Task: estimate the HSE06 hybrid DFT result for CsNaSi<sub>2</sub>O<sub>5</sub> [No. 33].
Answer: calculated minimum direct band gap 6.34 eV and bandgap calculated with spin–orbit coupling (SOC) 6.34 eV

Task: estimate the HSE06 hybrid DFT result for K<sub>2</sub>U<sub>3</sub>SnS<sub>8</sub> [No. 160].
Answer: calculated minimum direct band gap 2.20 eV

Task: estimate the HSE06 hybrid DFT result for Na<sub>2</sub>CuBe<sub>2</sub>O<sub>4</sub> [No. 12].
Answer: calculated minimum direct band gap 3.84 eV

Task: estimate the HSE06 hybrid DFT result for BaThSb<sub>2</sub> [No. 166].
Answer: calculated minimum direct band gap 0.81 eV and bandgap calculated with spin–orbit coupling (SOC) 0.00 eV

Q: What does HSE06 hybrid DFT give for cobalt phosphosulfide (CoPS) [No. 31]?
A: The calculated minimum direct band gap is 1.89 eV and the bandgap calculated with spin–orbit coupling (SOC) is 1.15 eV.
As measured, CoPS (pyrite-type derivative, tetragonal) has a band gap of 0.4 eV (298 K).

Q: What does HSE06 hybrid DFT give for Cs<sub>2</sub>RbCd<sub>2</sub>Br<sub>7</sub> [No. 139]?
A: The calculated minimum direct band gap is 3.15 eV and the bandgap calculated with spin–orbit coupling (SOC) is 2.63 eV.

Task: estimate the HSE06 hybrid DFT result for KFe3(SeO4)2(OH)6 [R-3m].
Answer: calculated minimum direct band gap 3.44 eV

Q: What does HSE06 hybrid DFT give for Cs<sub>3</sub>AmF<sub>8</sub> [No. 139]?
A: The calculated minimum direct band gap is 2.43 eV.

Q: What does HSE06 hybrid DFT give for Hf2MoO4(PO4)2 [Pbcn]?
A: The calculated minimum direct band gap is 4.79 eV, the bandgap calculated with spin–orbit coupling (SOC) is 4.79 eV and the calculated lowest direct energy gap with spin–orbit effects is 4.79 eV.

Q: What does r2SCAN+rVV10 give for C<sub>9</sub>H<sub>11</sub>ClN<sub>4</sub> [No. 2]?
A: The calculated minimum direct band gap is 3.14 eV.

Task: estimate the HSE06 hybrid DFT result for Ba<sub>2</sub>PdPH [No. 11].
Answer: calculated minimum direct band gap 1.10 eV and bandgap calculated with spin–orbit coupling (SOC) 0.74 eV

Task: estimate the HSE06 hybrid DFT result for RbPuI6 [C2/m].
Answer: calculated minimum direct band gap 0.26 eV